First-principles data

Crystal & Symmetry & System & Method & Traction at a rigid opening displacement of 1.4 Å [GPa] & Traction at a rigid opening displacement of 1.9 Å [GPa] & Traction at a rigid opening displacement of 2.6 Å [GPa] & Traction at a rigid opening displacement of 3.6 Å [GPa] \\
\hline
Si & Fd-3m & cleavage on the (210) plane, cut between atomic planes 0.61 Å apart & r2SCAN & 20.2 & 8.06 & 2.59 & 0.44 \\